Computed values

Within PBE+D3(BJ), ordered MoSe$_{0.75}$Te$_{1.25}$ [Pm] ((001) plane strained biaxially by +2%) is found to have a distance from tellurium to the furthest atom in its first coordination sphere of 2.833 Å and a strain perpendicular to the (001) plane of -2.363 %.

Within r2SCAN, Ge$_{2}$Sb$_{2}$Te$_{5}$ [Cm] ([001] axis strained uniaxially by -3%) is found to have a distance from tellurium to the furthest atom in its first coordination sphere of 3.437 Å and an average strain perpendicular to the loading direction of 0.723 %.

ordered Sn$_{0.5}$Ge$_{0.5}$Te [Pmn2$_{1}$] ((010) plane strained biaxially by -0.75%) was studied in rVV10, where its distance from tellurium to the furthest atom in its first coordination sphere equals 3.038 Å and its strain perpendicular to the (010) plane equals 0.288 %.

Within PBE, MoRuSe$_{2}$Te$_{2}$ [P2/m] (P = 4 GPa) is found to have a distance from tellurium to the furthest atom in its first coordination sphere of 2.850 Å and a ΔV/V$_{0}$ of -3.736 %.

Within PBE, Zn$_{3}$STe$_{2}$ [Cm] ((010) plane strained biaxially by +3%) is found to have a distance from tellurium to the furthest atom in its first coordination sphere of 2.760 Å and a strain perpendicular to the (010) plane of -1.801 %.

Within PBEsol, BiVTe$_{4}$ [P2/m] ((001) plane strained biaxially by -2.4%) is found to have a distance from tellurium to the furthest atom in its first coordination sphere of 2.681 Å and a strain perpendicular to the (001) plane of 1.569 %.

Within r2SCAN, ordered InSbSe$_{1.5}$Te$_{1.5}$ [Imm2] ([001] axis strained uniaxially by -1%) is found to have a distance from tellurium to the furthest atom in its first coordination sphere of 3.302 Å and an average strain perpendicular to the loading direction of 0.316 %.

Within r2SCAN+D3(BJ), ordered W$_{0.75}$Mo$_{0.25}$STe [Pm] ([010] axis strained uniaxially by +2%) is found to have a distance from tellurium to the furthest atom in its first coordination sphere of 2.766 Å and an average strain perpendicular to the loading direction of -0.698 %.

Within PBE, Cd$_{2}$HgTe$_{3}$ [C222] ((001) plane strained biaxially by +3%) is found to have a distance from tellurium to the furthest atom in its first coordination sphere of 2.903 Å and a strain perpendicular to the (001) plane of -3.970 %.

ordered W$_{0.75}$Mo$_{0.25}$Te$_{2}$ [Pm] ([001] axis strained uniaxially by +0.75%) was studied in PBE+D3(BJ), where its distance from tellurium to the furthest atom in its first coordination sphere equals 2.817 Å and its average strain perpendicular to the loading direction equals -0.119 %.

HfSeTe [C2/m] ([010] axis strained uniaxially by -1%) was studied in PBE+D3(BJ), where its distance from tellurium to the furthest atom in its first coordination sphere equals 2.886 Å and its average strain perpendicular to the loading direction equals 0.172 %.

Within rVV10, ordered W$_{0.5}$Mo$_{0.5}$Te$_{2}$ [P2$_{1}$/m] ((001) plane strained biaxially by -2.4%) is found to have a distance from tellurium to the furthest atom in its first coordination sphere of 2.848 Å and a strain perpendicular to the (001) plane of 2.764 %.

Within PBE+D3(BJ), VPtTe$_{4}$ [C2/m] ([001] axis strained uniaxially by -0.75%) is found to have a distance from tellurium to the furthest atom in its first coordination sphere of 2.713 Å and an average strain perpendicular to the loading direction of 0.303 %.

Within PBE, AgCd$_{2}$FeTe$_{4}$ [Cm] ((001) plane strained biaxially by +3%) is found to have a distance from tellurium to the furthest atom in its first coordination sphere of 2.906 Å and a strain perpendicular to the (001) plane of -3.666 %.

W2S3Te [Imm2] (+0.5% uniaxial strain along [100]) was studied in PBE+D3(BJ), where its distance from tellurium to the furthest atom in its first coordination sphere equals 2.720 Å and its average strain perpendicular to the loading direction equals -0.079 %.

Sn$_{2}$BiSb$_{3}$Te$_{8}$ [Cm] ((100) plane strained biaxially by -1.5%) was studied in rev-vdW-DF2, where its distance from tellurium to the furthest atom in its first coordination sphere equals 3.240 Å and its strain perpendicular to the (100) plane equals 1.720 %.

Within LDA, Pb$_{3}$Se$_{2}$Te [C2/m] ((001) plane strained biaxially by -1%) is found to have a distance from tellurium to the furthest atom in its first coordination sphere of 3.160 Å and a strain perpendicular to the (001) plane of 0.955 %.

gamma-TeO$_{2}$ [P2$_{1}$2$_{1}$2$_{1}$] was studied in PBE, where its distance from tellurium to the furthest atom in its first coordination sphere equals 2.220 Å.

Within r2SCAN, ordered Cd$_{0.25}$Zn$_{0.75}$Se$_{0.5}$Te$_{0.5}$ [Pm] ((001) plane strained biaxially by -1.2%) is found to have a distance from tellurium to the furthest atom in its first coordination sphere of 2.794 Å and a strain perpendicular to the (001) plane of 0.925 %.

Within PBEsol, ordered Hg$_{0.75}$Zn$_{0.25}$Se$_{0.5}$Te$_{0.25}$S$_{0.25}$ [Pm] ((001) plane strained biaxially by +1%) is found to have a distance from tellurium to the furthest atom in its first coordination sphere of 2.759 Å and a strain perpendicular to the (001) plane of -0.921 %.

Within PBE, GeSc$_{2}$Se$_{2}$Te$_{2}$ [Pmm2] ((010) plane strained biaxially by +0.75%) is found to have a distance from tellurium to the furthest atom in its first coordination sphere of 2.984 Å and a strain perpendicular to the (010) plane of -0.202 %.

ordered SnS$_{0.25}$Se$_{0.375}$Te$_{0.375}$ [Pmm2] ((010) plane strained biaxially by -1%) was studied in PBE, where its distance from tellurium to the furthest atom in its first coordination sphere equals 3.286 Å and its strain perpendicular to the (010) plane equals 0.636 %.

AuAgTe4 [P2/c] (-0.75% uniaxial strain along [010]) was studied in r2SCAN, where its distance from tellurium to the furthest atom in its first coordination sphere equals 3.342 Å and its average strain perpendicular to the loading direction equals 0.180 %.

alpha-GeTe ((10-10) plane strained biaxially by -1.6%) was studied in PBEsol (remark: doubtful), where its distance from tellurium to the furthest atom in its first coordination sphere equals 3.118 Å and its strain perpendicular to the (10-10) plane equals 2.266 %.